Task: estimate the PET-MAD-S 1.6+D3(BJ) (machine-learned potential) result for Ca₄CCl₄ (I4/mmm).
Answer: formation energy -1.9 eV/atom

Q: What does SevenNet-l3i5 (machine-learned potential) give for Ag₂PtZn (P4/mmm) (remark: doubtful: it relaxed to a cell whose proportions differ from the given one's by over 8%)?
A: The formation energy is 0.0 eV/atom.